First-principles data

CCrN2Nb2 (space group Immm, orthorhombic), +3.6% equibiaxial strain in (001), other strain components zero by PBEsol → mean density of states in a window of roughly ±0.2 eV centred on E_F 0.563 states/eV per atom, spin polarisation of the electronic states near the Fermi level 22.53 %, largest on-site spin moment 2.089 μ_B, strain energy 54.03 meV atom⁻¹, mean in-plane normal stress in the tension-positive convention 21.98 GPa
MgRh (space group Pm-3m, cubic), constrained to the RhAl lattice by r2SCAN → mean density of states in a window of roughly ±0.2 eV centred on E_F 0.442 states/eV per atom, ⟨v_F⟩ 7.961 10⁵ m/s
HfTaNb2C4 (space group Cmmm), at 3 GPa by PBE → mean density of states in a window of roughly ±0.2 eV centred on E_F 0.328 states/eV per atom
ZrSnTe4, sheet, -1% biaxial strain in its plane by revPBE (remark: doubtful) → mean density of states in a window of roughly ±0.2 eV centred on E_F 0.336 states/eV per atom
BaSb2 (space group P2_1/m, monoclinic), ε_[010] = +3%, uniaxial by PBEsol (remark: doubtful) → mean density of states in a window of roughly ±0.2 eV centred on E_F 0.183 states/eV per atom
BaBiHg (space group P6_3/mmc, hexagonal), external pressure of 1 GPa by r2SCAN → mean density of states in a window of roughly ±0.2 eV centred on E_F 0.461 states/eV per atom
CoPt2Rh (space group C2/m, monoclinic) by LDA → mean density of states in a window of roughly ±0.2 eV centred on E_F 1.561 states/eV per atom, ⟨v_F⟩ 2.863 10⁵ m/s, spin polarisation of the electronic states near the Fermi level -6.88 %, largest on-site spin moment 1.774 μ_B
Ge2IrNiPd2 (space group P-4m2, tetragonal), ε_[001] = +0.8%, uniaxial by PBE → mean density of states in a window of roughly ±0.2 eV centred on E_F 0.383 states/eV per atom, strain energy 0.470 meV atom⁻¹, uniaxial tensile stress (negative in compression) 1.429 GPa
Cd2LiPt (space group Fm-3m, cubic), constrained to the LiPtGa2 lattice by PBEsol → mean density of states in a window of roughly ±0.2 eV centred on E_F 0.276 states/eV per atom, ⟨v_F⟩ 11.78 10⁵ m/s, isotropically averaged Drude plasma energy 8.589 eV, direction-averaged resistivity scaling figure of merit (ρ_0λ) 8.193 10⁻¹⁶ Ω m²
GePtRuSi (space group Pm, monoclinic), constrained to the PtNiGeSi lattice by PBEsol → mean density of states in a window of roughly ±0.2 eV centred on E_F 0.568 states/eV per atom
N3Sc2Y (space group P-3m1, trigonal) by WC → mean density of states in a window of roughly ±0.2 eV centred on E_F 0.026 states/eV per atom
AuI6InK2 (space group P4/mmm, tetragonal), external pressure of 2 GPa by PBE (remark: doubtful) → mean density of states in a window of roughly ±0.2 eV centred on E_F 0.106 states/eV per atom